Within RPBE-D3//r2SCAN+rVV10, dicobalt hexacarbonyl tert-butylacetylene adsorbed on α-cristobalite SiO2(101) with 4.9 Si-CH3 per nm² (molecularly adsorbed at 0.61 per nm²) (remark: not checked against measurements) is found to have an adsorption energy (negative if bound) of -0.61 eV.